Q: What does PBEsol give for TaSbO₅ in Pmc2₁ (remark: without LO-TO splitting)?
A: The ω_max(Γ) is 974 cm-1.